Calculated properties

| crystal | system | method | remark | result |
|---|---|---|---|---|
| gaseous SnBr | name: tin monobromide | ωB97X-D3(BJ) | - | energy of zero-point vibrations 0.016 eV; harmonic wave number ν̃_harm 260 1/cm |
| gaseous InMe3(PH3) | name: trimethyl(phosphine)indium | ωB97X-D3(BJ) | - | energy of zero-point vibrations 3.606 eV |
| gaseous InH3⁺ | doublet, in loosely held pieces, cation of: indium trihydride | ωB97X-D3(BJ) | - | energy of zero-point vibrations 0.376 eV |
| gaseous CoCl(CO)3 | name: tricarbonylchlorocobalt | ωB97X-D3(BJ) | a ground state's spin is unsure | energy of zero-point vibrations 0.656 eV; minimum harmonic frequency ω$_{min}$ 47 1/cm; largest harmonic wavenumber 2244 1/cm |
| gaseous Ge(tBu)Cl3⁺ | doublet, cation of: (tert-butyl)trichlorogermane | ωB97X-D3(BJ) | - | energy of zero-point vibrations 3.396 eV |
| gaseous HfS⁺ | doublet, cation of: hafnium monosulfide | ωB97X-D3(BJ) | - | energy of zero-point vibrations 0.037 eV; harmonic wave number ν̃_harm 603 1/cm |
| gaseous BMe2(OAc) | name: (acetato)dimethylborane | ωB97X-D3(BJ) | - | energy of zero-point vibrations 3.562 eV |
| gaseous Sc(OMe)2 | name: dimethoxoscandium | ωB97X-D3(BJ) | - | energy of zero-point vibrations 2.255 eV |
| gaseous Co(NMe2) | name: (dimethylamido)cobalt | ωB97X-D3(BJ) | a ground state's spin is unsure | energy of zero-point vibrations 2.210 eV |
| gaseous B2(OH)4 | name: tetrahydroxydiboron | ωB97X-D3(BJ) | - | energy of zero-point vibrations 1.891 eV |
| gaseous SnCl4(NHMe2)⁻ | doublet, anion of: tetrachloro(dimethylamine)tin | ωB97X-D3(BJ) | - | energy of zero-point vibrations 2.701 eV |
| gaseous Ca(OH) | name: hydroxocalcium | ωB97X-D3(BJ) | - | energy of zero-point vibrations 0.335 eV |